Computed values

## Mg3Pb2S4Se2Zn (#1), +1.5% (001) biaxial strain
PET-OMat-S (machine-learned potential) results
energy relative to the unstrained structure: 1.826 meV/atom
mean in-plane stress σ∥ (positive = tensile): 0.734 GPa

## Ti2CuAl2 (I4mm), -2% biaxial strain in the (001) plane
DFT (r2SCAN) results
computed energy gap: 0.00 eV